DFT results

ordered Hf₀.₅Ti₀.₅Ge (Amm2), +3% biaxial strain in the (001) plane, other dimensions held by PET-OMAD-S (machine-learned potential) => energy relative to the unstrained cell 29.96 meV/atom, mean in-plane stress, positive in tension 8.639 GPa
ZrSiC₂ (R3m) by PET-OMAD-S+D3(BJ) (machine-learned potential) => elastic constant C44 22.49 GPa, Poisson's ratio (Hill average) 0.352, longitudinal speed of sound in a polycrystal 7.217 km/s, transverse speed of sound in a polycrystal 3.449 km/s, elastic Debye temperature 491.9 K
Zn2SSe (P3m1), at 1 GPa by r2SCAN+D3(BJ) => lowest optical phonon at the zone centre (negative if imaginary) 46.08 cm⁻¹
boron nitride, free-standing 2D crystal, -1.2% uniaxial strain along a shortest lattice vector by Tersoff (force field) => energy relative to the unstrained cell 3.059 meV/atom, uniaxial stress, positive in tension -3.022 N/m
PbMn₂SeTe₂ (Imm2), on the lattice of PbMg2SeTe2 by LDA => calculated band gap 0.00 eV
HgMg₂SeTe₂ (P3m1) by PBE+D3(BJ) => volume 31.7 Å³ per atom
Mn₂NiCo (Pmm2) by GGA-PBE => volume 10.6 Å³ per atom
Ge2ScSbTe5 (Cm) by rev-vdW-DF2 => calculated band gap 0.28 eV
Ga₃As₂Sb (P3m1), on the lattice of In3As2Sb by PET-OMat-S (machine-learned potential) => shear modulus (Hill average) 23.29 GPa, Young's modulus (Hill average) 47.63 GPa, elastic constant C11 48.03 GPa, elastic constant C12 2.35 GPa, elastic constant C13 -1.05 GPa, elastic constant C33 53.15 GPa
Pd₈PI (P4̄) by PET-OMat-S (machine-learned potential) => formation energy -0.18 eV per atom
Bi3SbTe6 (R3m), -0.5% biaxial strain in the (0001) plane by HSE03 => calculated smallest direct gap 0.592 eV
CaPb₂AsBi (P3m1) by PET-OMAD-S (machine-learned potential) => volume 31.4 Å³ per atom
LiBiHfSnO₆ (F4̄3m), at 9 GPa by r²SCAN => lattice constant a 7.958 Å, density 8.028 g/cm³, mean distance to the nearest neighbour 2.149 Å, mean distance from the Sn site to its 6 nearest neighbours 1.981 Å
ordered In₀.₅Ga₀.₅Se₀.₅Te₀.₅ (R3m), -3% biaxial strain in the (0001) plane, other dimensions held by LDA (remark: without LO-TO splitting) => highest zone-center phonon frequency 267 cm⁻¹
MnCo₃PtNi₃ (P4̄m2) by MACE-MPA-0 (machine-learned potential) => lowest optical phonon at the zone centre (negative if imaginary) 118.7 cm⁻¹
MgZr2O5 (Cmcm) by GGA-PBEsol => formation energy -3.33 eV per atom
GeZrN₂ (P4/mmm) by GGA-PBEsol => volume 11.8 Å³ per atom
half-Heusler MgCuBi, +2.25% biaxial strain in the (110) plane, other dimensions held by PET-OMAD-S (machine-learned potential) => lowest optical phonon at the zone centre (negative if imaginary) 121.9 cm⁻¹
indium niobate (P4̄m2), at 4 GPa by GW (G0W0@PBE) => calculated band gap 3.04 eV
cubic strontium molybdate(IV) (Pm3̄m) by GGA-PBEsol => density 6.218 g/cm³, mean distance to the nearest neighbour 2.141 Å, lattice constant a 3.955 Å, mean distance from the Sr site to its 12 nearest neighbours 2.796 Å [measured: density 6.12 g/cm³ (perovskite, from unit-cell volume), a = 3.975 Å (perovskite)]
ordered Hf₀.₅Ti₀.₅O₂ (P4̄2₁m), +6.75% shear strain between [100] and [001] by GGA-PBE => energy relative to the unstrained cell 17.39 meV/atom, shear stress 6.979 GPa
GeSb2Se4 (I-4m2), at 0.5 GPa by MACE-MPA-0 (machine-learned potential) => volume 26.2 Å³ per atom
zincblende gallium nitride (F4̄3m), +3% uniaxial strain along [111], other dimensions held by GGA-PBE (remark: doubtful) => mean electronic relative permittivity 6.473 [measured: unstrained GaN (zinc blende, F-43m): electronic permittivity 5.35 (single crystal, 300 K)]
Ga3BP4 (R3m) by GFN1-xTB (tight binding) => volume 20.0 Å³ per atom
In₂GaAsBi₂ (P3m1), at 2 GPa by PET-OMAD-S (machine-learned potential) => volume 31.0 Å³ per atom
TaMoS₄ (C2/m) by PBE+D3(BJ) (remark: doubtful) => density of states within about 0.4 eV of the Fermi level 0.426 states/eV per atom
magnesium silicon nitride (P6̄m2) by SevenNet-0 (machine-learned potential) (remark: doubtful: it includes the strain energy of another functional's geometry) => formation energy 0.16 eV per atom
Bi2MnFeO6 (P4/mmm) by GGA-PBE => lattice constant a 3.860 Å, lattice constant c 7.815 Å, density 8.910 g/cm³, mean distance to the nearest neighbour 2.090 Å, shortest distance from Mn to its first shell of neighbours 1.930 Å, longest distance from Mn to its first shell of neighbours 1.931 Å
ordered W₀.₅Mo₀.₅O₃ (P4mm) by vdW-DF2 => formation energy -2.33 eV per atom
ordered SrSn₀.₅Ge₀.₅F₄ (P4mm) by r2SCAN+rVV10 => lattice constant a 4.178 Å, lattice constant c 10.13 Å, density 4.871 g/cm³, mean distance to the nearest neighbour 2.204 Å
RbK₅I₆ (C2/m) by GGA-PBEsol => mean electron effective mass 0.32 electron masses
W3MoO12 (Pmm2), +1.5% biaxial strain in the (100) plane by HSE06@PBE => calculated smallest direct gap 1.983 eV